First-principles data

formula & symmetry & method & hyperbolic window width [eV] & mean imaginary part of the interband dielectric function from 800 to 2500 nm \\
\hline
Gd$_2$FeCo$_2$ & Immm, #71 & r2SCAN meta-GGA & 0.00 & 36 \\
La$_2$Ir$_5$Ge$_3$ & Ibam, #72 & r2SCAN meta-GGA & 0.00 & 41 \\
BaPd$_2$H$_4$ & I4$_1$/a, #88 & r2SCAN meta-GGA & 0.00 & 21 \\
Sc6CuAu5 & Cmmm & r2SCAN meta-GGA & 0.00 & 22 \\